DFT results

DFT-HSE06 run on NbWMo₃ (110) (I4mm), 8.9 Å film finished: WF = 4.59 eV
DFT-PBEsol run on Sr₂SbBr (R-3m) (remark: doubtful) finished: conduction-band effective mass = 0.22 mₑ
optPBE-vdW run on Y4ZrSi3 (P-31m) finished: electronic density of states near the Fermi level (within about 0.4 eV) = 0.771 states/eV per atom
DFT-PBEsol run on Cs₂LiAlCl₆ (Fm-3m), lead-for-aluminum substitution, 1 in 4 finished: net spin magnetic moment per cell = 0.982 μB, largest local magnetic moment (spin contribution) = 0.201 μB
DFT-PBEsol run on La2PdAgSb4 (P-4m2), Li substituting for Pd, 1 in 4 finished: substitution energy = -0.25 eV
DFT (LDA) run on SrWO₄ (C2/c), lutetium-for-strontium substitution, 1 in 4 (remark: doubtful: it includes the strain energy of another functional's geometry) finished: substitution energy = 0.93 eV
rev-vdW-DF2 run on BaSc4Al5 (P4/mmm), (101) surface, 13.6 Å film finished: WF = 3.37 eV
DFT-PBEsol run on Ag₅BiTe₆ (C2/m), neutral bismuth antisite on the tellurium site (site 2 of 2), 36-atom cell finished: electronic density of states near the Fermi level (within about 0.4 eV) = 0.477 states/eV per atom
DFT-HSE06 run on AgSbSe₃ (C2/m), neutral selenium antisite on the silver site, 30-atom cell, from the pure elements (remark: doubtful: it includes the strain energy of another functional's geometry) finished: E_form = 0.84 eV
DFT-r2SCAN run on Cr3Si-type Mo₃Si, lead-for-molybdenum substitution, 1 in 24 finished: lattice constant a = 4.926 angstrom, average distance from the dopant site to its 14 nearest neighbors = 2.932 angstrom, per-atom volume change ΔV/V0 = 2.220 %
DFT-HSE06 run on La₃Fe₂B₂N₃ (100) (I4/mmm), 3.6 Å film finished: electronic density of states near the Fermi level (within about 0.2 eV) = 0.279 states/eV per atom, degree of spin polarisation around EF = 31.11 %, largest local magnetic moment (spin contribution) = 3.021 μB
PBEsol+SOC run on CdVO3 (Pnma), (100) surface, 7.1 Å film finished: net magnetization = 0.20 μ_B/atom
DFT-r2SCAN run on Ti2InN (P63/mmc), Ca substituting for In, 1 in 8 finished: lattice constant a = 3.082 angstrom, lattice parameter c = 14.17 angstrom, average distance from the dopant site to its 12 nearest neighbors = 3.083 angstrom, per-atom volume change ΔV/V0 = 1.916 %
r2SCAN+D3(BJ)-ATM run on Cu₉Zn₂Ge (P4/mmm), aluminum-for-zinc substitution, 1 in 8 finished: substitution energy = -0.49 eV
DFT-r2SCAN run on RhCo₂Ni₂Al₅ (110) (P4/mmm), 4.0 Å film finished: avg. NN distance rNN = 2.465 angstrom, film thickness measured between the outermost atomic centers = 2.372 angstrom, minimum interatomic distance = 2.440 angstrom
HSEsol run on Na2NiPbO4 (P2/m) finished: computed gap between the highest occupied and lowest unoccupied levels = 2.003 eV, largest local magnetic moment (spin contribution) = 1.704 μB